DFT results

Crystal, Symmetry, System, Functional, Remark, Result
CaO3Pd, Cmcm, -, hybrid DFT (HSE06), -, lattice constant a 3.070 Å; lattice constant b 9.896 Å; lattice constant c 7.312 Å
CuNiP, F-43m, "Zn-for-Ni substitution, 1 out of 8", mBEEF, doubtful: it includes the strain energy of another functional's geometry, substitution energy 0.60 eV
AuW, Pm-3m, "(110) slab, 18.1-Å-thick slab", optB88-vdW, doubtful: it includes the strain energy of another functional's geometry, surface energy -0.33 J/m2
CdGe2O5, P-1, "(010) surface, 9.9 Å film", DFT (LDA), -, ionization potential 6.98 eV
cotunnite-type MnF2, Pnma, "(001) surface, 13.7 Å film", vdW-DF2, not the ground state; doubtful: it includes the strain energy of another functional's geometry, surface energy 0.38 J/m2
Mg4Co, C2/c, -, rMS-RPBEl, -, magnetic moment 0.24 μB/atom
Ca4IrZn, C2/c, -, DFT (LDA), -, calculated band gap 0.00 eV
Ag3MnPt5, Imm2, -, DFT-PBEsol, -, formation energy -0.03 eV/atom
C4A3, I-43m, "Sb-for-Ca substitution, 1 out of 8", r2SCAN0, -, calculated widest gap near the Fermi level 2.685 eV; calculated gap between filled and empty levels 0.000 eV; net spin moment of the cell 1 μB; largest spin moment on one atom 0.507 μB
AgCa5, C2/m, "(010) slab, 7.7-Å-thick slab", hybrid DFT (HSE06), -, work function 2.79 eV
chalcopyrite magnesium silicon diphosphide, -, "Zn-for-Mg substitution, 1 out of 8", hybrid DFT (HSE06), -, lattice constant a 5.670 Å; lattice constant c 10.26 Å; mean distance from the doped site to its 4 nearest neighbours 2.457 Å; change in volume per atom -0.922 %
AsCuKRb, P21/m, "Cs-for-Rb substitution, 1 out of 8", vdW-DF2, doubtful: it includes the strain energy of another functional's geometry, substitution energy 0.00 eV
ordered PbSe0.25Te0.75, C2/m, "neutral Te-site vacancy (site 1 of 3), supercell size: 48 atoms, reference: pure elements", PET-MAD-S 1.6 (machine-learned potential), -, formation energy 2.33 eV
Ga6Al2Se5S3, P3m1, "P substituting for S (site 2 of 3), 1 in 9", MACE-MPA-0+D3(BJ) (machine-learned potential), -, substitution energy 1.53 eV
nickel(IV) oxide, -, "Cl-for-O substitution in a sheet, 1 out of 24", hybrid DFT (HSE06), "doubtful: differences from other cells or methods may come from unequal k-meshes, smearings or other settings", calculated widest gap near the Fermi level 1.428 eV; calculated gap between filled and empty levels 1.428 eV; largest spin moment on one atom 0.807 μB
AuRh2Zr2, P4/mbm, -, hybrid DFT (HSE06), -, density of states within about 0.2 eV of the Fermi level 0.568 states/eV per atom
AgPd2Sn4, R-3m, "(10-11) slab, 11.2-Å-thick slab", r2SCAN+D3(BJ), -, density of states within about 0.2 eV of the Fermi level 0.320 states/eV per atom
HfPt2S6, R-3, -, rVV10, -, formation energy -0.81 eV/atom
Al2O6PbZr, P-3m1, "(11-20) slab, 3.4-Å-thick slab", WC, doubtful: it includes the strain energy of another functional's geometry, surface energy 0.60 J/m2
Mg2Al2Se3Te2, P-3m1, "sheet, 2 layers", rVV10, -, electron affinity 3.55 eV
Bi2CsLi3Na2, P3m1, -, PBEsol+SOC, doubtful: it includes the strain energy of another functional's geometry, energy of mixing from CsNa5Bi2 and CsLi5Bi2 in the P3m1 structure 31.70 meV/atom
H6Mg2Ru, Fm-3m, "neutral Ru-site vacancy, supercell size: 72 atoms, reference: pure elements", DFT-PBEsol, -, formation energy 7.29 eV
MoNi2Pt, I4/mmm, "neutral Pt-site vacancy, supercell size: 32 atoms, reference: pure elements", hybrid DFT (HSE06), doubtful: it includes the strain energy of another functional's geometry, formation energy 2.63 eV
Bi2In4Li2S3Se, C2, -, hybrid DFT (HSE06), -, volume 28.0 Å³/atom
ScRuPtSn, I-4m2, "neutral Sc-on-Sn antisite, 32-atom cell", DFT-PBEsol, -, density of states within about 0.4 eV of the Fermi level 0.325 states/eV per atom
CuGaO3SSr2, P4/nmm, "Sn-for-Ga substitution, x_Sn = 12.5%", DFT (r2SCAN), -, lattice constant a 3.899 Å; lattice constant c 15.71 Å; mean distance from the doped site to its 5 nearest neighbours 2.064 Å; change in volume per atom 1.901 %
BaGe3Rh, I4mm, "(100) slab, 11.3-Å-thick slab", WC, -, calculated band gap 0.00 eV
CaGa2Ge2Sr2, Immm, "(010) slab, 9.2-Å-thick slab", hybrid DFT (HSE06), -, density of states within about 0.2 eV of the Fermi level 0.436 states/eV per atom
Ni7P4Sc3, C2/m, "neutral Ni-site vacancy (site 4 of 4), supercell of 28 atoms", DFT-PBEsol, -, density of states within about 0.4 eV of the Fermi level 0.606 states/eV per atom
CsF3Na2, Immm, "(010) slab, 11.4-Å-thick slab", hybrid DFT (HSE06), -, calculated smallest direct gap 6.745 eV
Ag2CdGeS4, Pmn21, "W substituting for Ag, 1 in 8", TM, -, net spin moment of the cell 0.945 μB; largest spin moment on one atom 0.578 μB
AlBi4H4In3Rb4, P3m1, -, PBEsol0, -, calculated band gap 1.03 eV